| formula | symmetry | functional | remark | formation energy referenced to the F-43m phases of CdS and HgS [meV per atom] |
|---|---|---|---|---|
| cubic ordered Cd0.25Hg0.75S | #215 | HSE06 | doubtful: it includes the strain energy of another functional's geometry | 0.492 |